Computed values

| compound | system | theory | remark | d(F–W) [Å] | height relative to the topmost heavy atom of the surface before adsorption [Å] |
|---|---|---|---|---|---|
| AlN(101̄0) with coadsorbed OH and H, one on each first-layer Al and N atom, respectively | F atom (in F6W; bonded to W; one of 4 alike) of reacted WF6 (turned into F6OW (with O from the slab, on Al)), coverage 1.08 per nm² | r2SCAN+rVV10 | the surface is metastable, as it has a lower form; other products may be lower | 1.87 | 2.1 |